First-principles data

With HSE06 ΔSCF on r2SCAN geometries, we obtain for Si on In's site next to interstitial H in CuAu-I ordered InGaAs2 (P-4m2) (In and Ga in alternate (001) planes (the real alloy is mostly random), charge 0, atom: As with 1 Si at 2.39 Å, 2 Ga at 2.51 to 2.52 Å and 1 In at 2.65 Å, 2.4 Å from the defect) (remark: such values missed their lab check; one k-point can split like atoms by about 0.3 eV) an As 3d binding energy shift with respect to the pristine bulk of 0.26 eV.

With r2SCAN ΔSCF, we obtain for the Mg_Hf-W_Hf associate in ordered Hf0.5Zr0.5O2 (Pc) (polar orthorhombic phase, Hf and Zr in alternate (001) planes, charge 0, atom: Mg with 7 O at 2.04 to 2.44 Å, part of the defect) (remark: such values missed their lab check, which had only other elements; the frozen core may make Mg's shifts 10 to 20% too large) a Mg 2p binding energy minus that of magnesium substituting for hafnium in charge state -2 of 0.35 eV, an initial-state component of the Mg 2p XPS chemical shift, referenced to magnesium substituting for hafnium in the -2 charge state of 0.35 eV and a final-state contribution to the Mg 2p core-level shift relative to Mg on the Hf site in charge state -2 of 0.00 eV.

Calculations on the reaction MoO2* → MoO* + O* on Si-terminated Mo3Si(110) precovered with 14.8 Si per nm² (1.35 nm² cell) with optB88-vdW//rev-vdW-DF2 (remark: the same calculation in rev-vdW-DF2 missed its lab check on clean surfaces' barriers; the surface itself rearranges; a ligand has nearly left the adsorbed molecule; the layer has a lower arrangement that the search missed; the saddle has no imaginary mode on a rigid slab; a lower path, on which other bonds change too, may exist; the barrier may be too low, as DFT didn't follow the whole path) yield an activation barrier relative to the adsorbed reactant of 0.36 eV.

With GGA-PBEsol, we obtain for atomic phosphorus adsorbed on the (111) surface of Cu (Fm-3m) (unreconstructed, with the B step (close-packed, with a triangular microfacet), on the vicinal (332) surface with terraces 11.7 Å wide, one P per 7.6 Å of step, with P in the terrace's middle, in an fcc hollow, bonded to 3 Cu of the terrace) (remark: converged only to about 0.04 eV) a WF shift vs. the pristine surface of 0.18 eV.